the gas-phase dissociative electron attachment e⁻ + CH2FO → HCHO + F⁻ (parent molecule: fluoromethoxy radical) was studied in PBE0-D3(BJ)//ωB97X-D3(BJ) (remark: not checked against measurements), where its thermochemical threshold at 0 K equals -1.17 eV. Si(OEt)4 adsorbed on Si(100)-(2×1), with one H on each dimer atom (coverage 0.85 per nm², intact) was studied in RPBE-D3//r2SCAN+rVV10 (remark: not checked against measurements), where its adsorption energy E_ads (negative = exothermic) equals -0.57 eV. the hydrolysis of the Si–N linkage of the Si(NH2)2-NH moiety in a ring-shaped silicon nitride model cluster, Si(NH2)2NH(SiH2NH), in water with H3O⁺ acting as the acid (associative attack at 1 molar etchant, with 3 more water molecules included explicitly) was studied in PBE0-D3(BJ)/SMD//B3LYP-D4 (remark: this method missed its lab check), where its relative Gibbs energy of intermediate 4 (adduct, 25 °C, separated reactants taken as zero) equals -100.6 kJ mol⁻¹, its ΔG of TS5 (Si–N cleavage) vs. separated reactants at 25 °C equals -94.8 kJ mol⁻¹ and its Gibbs free energy of the product complex relative to the separated reactants at 25 °C equals -164.2 kJ mol⁻¹. Within HSE06-D3//r2SCAN+rVV10, SiF4 on 4H-SiC(0001) terminated by one OH group per surface Si atom (intact molecule, surface coverage 1.02 nm^-2) (remark: not checked against measurements; an idealized termination) is found to have an adsorption energy E_ads (negative = exothermic) of -0.29 eV. Within rev-vdW-DF2//r2SCAN+rVV10, the reaction 1/2 Cl2(g) → Cl(surface) on initially unpassivated molybdenum (100) surface with chlorine adsorbed to an areal density of 10.1 atoms/nm² (lateral cell area of 0.79 nm²) (remark: r2SCAN+rVV10 missed its lab check; r2SCAN+rVV10's magnetism here may be an artefact) is found to have a mean energy change of the reaction on going from zero to this coverage of -2.83 eV and a mean reaction energy between 7.6 nm⁻² and this coverage of -2.24 eV. Within TASK, an N dangling bond (backed by three Al) with O in place of the N near the interface of Al2O3 on Al0.25Ga0.75N(0001) (depth 1.3 Å in the Al0.25Ga0.75N, N-polar (000-1) face against Al2O3, interface 2) (remark: one site in one model; the same calculation in HSE06 missed its lab check) is found to have an E_t − E_v (+1/0), Al0.25Ga0.75N of 0.09 eV. an isolated system of one neutral copper atom and one neutral niobium atom (lowest electronic state found, unrestricted calculation) was studied in scalar-relativistic r2SCAN, where its expectation value of the total spin-squared operator S² at r = 2.2 Å equals 6.04. Within r2SCAN, an O atom (bonded to 2 In and 2 Zn; 2.96 Å from the defect) at interstitial H (charge -1; as H on metal; nearest metals Zn at 1.7 Å, In at 1.8 Å, In at 3.1 Å, Zn at 3.1 Å and In at 3.3 Å) in amorphous In-Zn-O with In:Zn = 1:1 (remark: such values missed their lab check; a learned potential made the glass; usually not the lowest form at this charge; includes a lasting rearrangement of the glass) is found to have a ¹⁷O quadrupole coupling constant (C_Q) of 1.37 MHz and a quadrupole asymmetry parameter η of 0.39. Within r2SCAN+rVV10, one Al atom on free-standing monolayer GaSe with one Se vacancy in the upper face (where it lands from above) is found to have a net Bader charge of Al of 0.77 e, a m_Hirshfeld(Al) of 0.56 Bohr magnetons, a total magnetisation of 1 Bohr magnetons and a nearest-neighbor Al–Ga distance of 2.49 Å. the reaction CHCCHCHCHC* → CHCCH* + CHCHC* on Rh(211) was studied in optB88-vdW//rev-vdW-DF2 (remark: not checked against measurements), where its reaction energy with each species adsorbed separately equals 0.17 eV. Within HSE06 on r2SCAN+rVV10 geometries, non-polar orthorhombic (Pbcn) HfO2 with Al on 12.5% of the cation sites and F on 6.25% of the anion sites (stress-free, one quasi-random Hf28Al4O60F4 cell) (remark: not checked against measurements; a more distorted form of the stress-free polar phase is lower) is found to have an energy difference from the polar Pca2_1 phase, E − E(Pca2_1) of -56.5 meV per formula unit. Within binary-encounter-Bethe (BEB) theory on Hartree-Fock orbitals with an ωB97M-V threshold, gaseous Sn(NHMe)(NEtMe) (name: (ethylmethylamido)(methylamido)tin) (remark: not checked against measurements) is found to have an electron-impact total ionization cross section (TICS) at 50 eV of 19.8 Å², an electron-impact total ionization cross section (TICS) at 70 eV of 20.6 Å², an electron-impact total ionization cross section (TICS) at 100 eV of 19.8 Å², an electron-impact total ionization cross section (TICS) at 200 eV of 15.4 Å², an electron-impact total ionization cross section (TICS) at 500 eV of 8.87 Å² and an electron-impact total ionization cross section (TICS) at 1000 eV of 5.34 Å².